Computed values

Calculations on zinc monoantimonide (space group Imm2) with r2SCAN+rVV10 yield a resistivity times mean free path along worst axis of 89.2 ×10⁻¹⁶ Ω m².

With r²SCAN, we obtain for Ba3(Te2O5)(TeO3)Br2 (space group Pnma) an electron density of states mass of 5.5 m_e, an effective density of conduction states at 300 K of 3.2e+20 per cm³, a distance to the next conduction band of 0.00 eV, a hole mass of 5.7 m_e, a hole density of states mass of 11 m_e and an effective density of valence states at 300 K of 8.8e+20 per cm³.

With r²SCAN, we obtain for LaZrCo (space group P4/nmm) an electrons per atom (filled shells, La 5d) of 2.5, a band centre from the Fermi level (filled shells, La 5d) of -1.63 eV, an electrons per atom (filled shells, La 4f) of 0.2, a band centre from the Fermi level (filled shells, La 4f) of -1.40 eV, an electrons per atom (filled shells, Zr 4d) of 3.1 and a band centre from the Fermi level (filled shells, Zr 4d) of -1.83 eV.

Calculations on Co3PdTe8 (space group C2/m) with r2SCAN+rVV10 (remark: metallic, and in good metals electrons carry most of the heat) yield a bulk over shear modulus of 2.41, a longitudinal sound speed of 3.22 km/s, a transverse sound speed of 1.66 km/s, a mean sound speed of 1.86 km/s, a Debye temperature of 195 K and a minimum lattice thermal conductivity of 0.45 W/(m K).

Calculations on CuMnTe4 (space group P2/m) with r2SCAN+rVV10 yield a net moment of 0.63 μB per atom.

Calculations on Rh2Pt6Cu (space group C2/m) with r²SCAN yield a mean Bader basin volume (Rh) of 13.6 Å³, a mean Bader basin volume (Pt) of 15.7 Å³ and a mean Bader basin volume (Cu) of 10.2 Å³.

With r²SCAN, we obtain for MgCrRh4In2 (space group P4/mmm) a volume of 15.3 Å³ per atom.

With r2SCAN+U, we obtain for Cu2SnV3(PO4)6 (space group P1) an energy above hull of 29 meV/atom, a density of 3.62 g/cm³ and a formation energy with spin-orbit coupling of -2.272 eV/atom.

With r2SCAN+rVV10, we obtain for Tl3RuBr7 (space group P1) an electron density of states mass of 2.5 m_e, an effective density of conduction states at 300 K of 9.7e+19 per cm³, a distance to the next conduction band of its spin of 0.14 eV, a hole mass of 3.0 m_e, a hole density of states mass of 4.3 m_e and an effective density of valence states at 300 K of 2.3e+20 per cm³.

Calculations on C4H18CaCl2O8 (space group C2/c) with r2SCAN+rVV10 yield an energy of formation of -0.97 eV per atom.

Calculations on Np(OH)2Cl (space group P2_1/m) with r2SCAN+U yield an energy above hull of 0.0 meV/atom and a density of 6.56 g/cm³.

Calculations on Chevrel-type CdMo6S8 with r²SCAN yield a plasma frequency of 1.74 eV, a rms Fermi velocity of 1.86 ×10⁵ m/s, a resistivity times mean free path of 32.2 ×10⁻¹⁶ Ω m², a lowest plasma frequency of 1.66 eV, a highest plasma frequency of 1.88 eV and a resistivity times mean free path along best axis of 28.3 ×10⁻¹⁶ Ω m².

With r2SCAN+rVV10, we obtain for Sn3P4 (space group R-3m) a colour CIELAB (L*) of 74, a colour CIELAB (a*) of -2, a colour CIELAB (b*) of 0.00 and a colour CIELAB (C*) of 2.

Calculations on FeNpBr6 (space group P-31m) with r2SCAN+U+rVV10 yield an electron density of states mass of 11 m_e, an effective density of conduction states at 300 K of 9.1e+20 per cm³, a distance to the next conduction band of its spin of 0.08 eV, a hole mass of 5.5 m_e, a hole density of states mass of 4.9 m_e and an effective density of valence states at 300 K of 2.7e+20 per cm³.

Calculations on Sc4Pt5In (space group P4/mmm) with r²SCAN (remark: metallic, and in good metals electrons carry most of the heat) yield a bulk over shear modulus of 3.52, a longitudinal sound speed of 4.15 km/s, a transverse sound speed of 1.88 km/s, a mean sound speed of 2.12 km/s, a Debye temperature of 243 K and a minimum lattice thermal conductivity of 0.65 W/(m K).

Calculations on Mg3FeAl8Si10O36 (space group C2) with r2SCAN+U yield a shear modulus of 52.2 GPa, a Young's modulus of 139 GPa, a Poisson ratio of 0.33, a density of 2.55 g/cm³, a hydrostatic bulk modulus of 133 GPa and a universal anisotropy index of 0.09.

Calculations on YSc2MgIn4 (space group R-3m) with r²SCAN yield an electrons per atom (filled shells, In 5p) of 2.4 and a band centre from the Fermi level (filled shells, In 5p) of -2.67 eV.

With r²SCAN, we obtain for Zr2Ti4Co3N3 (space group C2/c) a states at the Fermi level of 0.49 per eV per atom.

With r²SCAN, we obtain for Zr3Rh2CuAl3 (space group P-62m) an interband ε2 (3 eV) of 14 and an interband ε2 (5 eV) of 9.6.

Calculations on Rb2KMoF6 (space group Fm-3m) with r2SCAN+U shifted to the HSE06 gap yield an onset of direct absorption at 10 per μm of 8.08 eV, a direct absorption at 589 nm of 0.00 per μm and an efficiency of an ideal solar cell 0.5 μm thick by direct absorption of 0.0 %.

Calculations on Sr3Pt4Ge4 (space group Immm) with r²SCAN yield a mean Bader basin volume (Sr) of 18.3 Å³, a mean Bader basin volume (Pt) of 26.4 Å³ and a mean Bader basin volume (Ge) of 20.0 Å³.

Calculations on Sc6RuIr5 (space group Cmmm) with r²SCAN yield a mean Bader charge (Sc) of 1.61 e, a mean Bader charge (Ru) of -1.22 e and a mean Bader charge (Ir) of -1.68 e.

With r²SCAN, we obtain for Sc5IrPd4 (space group P4/mmm) a states at Fermi level with spin-orbit coupling of 0.56 per eV per atom.

With r²SCAN, we obtain for La2RhZn5 (space group Cmcm) a mean Bader basin volume (La) of 22.4 Å³, a mean Bader basin volume (Rh) of 26.2 Å³ and a mean Bader basin volume (Zn) of 17.8 Å³.